Computed values

the surface reaction NHN_ads → N₂_ads + H_ads on single-crystal Ru(101̄5) was studied in harmonic transition-state theory on r2SCAN+rVV10//rev-vdW-DF2 (remark: the same calculation in rev-vdW-DF2 missed its lab check on barriers), where its log₁₀ of the forward rate constant kf (s⁻¹) at 200 °C equals 3.2, its log₁₀ of the forward rate constant kf (s⁻¹) at 300 °C equals 5.0, its log₁₀ of the forward rate constant kf (s⁻¹) at 400 °C equals 6.2 and its log10 of the backward rate constant in site⁻¹ s⁻¹ at 300 °C and unit coverages equals 1.0.
the dissociation of adsorbed SiO into adsorbed O and Si on Mo(321) was studied in harmonic transition-state theory on optB88-vdW//rev-vdW-DF2 (remark: the same calculation in rev-vdW-DF2 missed its lab check on barriers; the barrier may be too low, as DFT didn't follow the whole path), where its log₁₀ of the forward rate constant kf (s⁻¹) at 200 °C equals 8.6, its log₁₀ of the forward rate constant kf (s⁻¹) at 300 °C equals 9.4, its log₁₀ of the forward rate constant kf (s⁻¹) at 400 °C equals 9.9, its log10 of the backward rate constant in site⁻¹ s⁻¹ at 300 °C and unit coverages equals 5.6 and its log₁₀ of the surface reaction probability per collision from the gas phase at 300 °C equals 0.0.